First-principles data

Co13Cu5Y6 (P-3m1) / r²SCAN / volume: 15 Å³ per atom